Calculated properties

We ran CCSD(T)//PBE0-D3(BJ) on the gas-phase reaction Pb(NMe2)3 → Pb(NMe2)2 + NMe2 (remark: not checked against measurements; the program warned about an electronic state) and found that its bond dissociation enthalpy (BDE) at 298 K is 61.8 kJ mol⁻¹. We ran CCSD(T)//PBE0-D3(BJ) on the gas-phase reaction NiCl2(AsH3) → NiCl2 + AsH3 (remark: the program warned about an electronic state) and found that its bond dissociation enthalpy (BDE) at 298 K is 59.0 kJ mol⁻¹. We ran CCSD(T)//PBE0-D3(BJ) on the gas-phase reaction Cu(allyl) → Cu + allyl (remark: not checked against measurements; the program warned about an electronic state) and found that its bond dissociation enthalpy (BDE) at 298 K is 189.8 kJ mol⁻¹.